First-principles data

At the RPBE at r2SCAN's lattice level, Al on Si's site next to P on Si's site in Si2N2O [Cmc21] (charge 0, C1 symmetry) shows a length of the defect's P-O bond of 1.535 Å.